Calculated properties

With DFT-r2SCAN, we obtain for F on N's site in a stack of monoclinic HfO2(010) between TiN(001) electrodes (in the electrode's outer plane at interface 1, at a site bonded to 5 Ti, 9.4×10¹³ per cm²) (remark: one site in one model; not checked against measurements) a formation energy with E_F at the electrode Fermi level, relative to F2 and N2 molecules of -1.43 eV.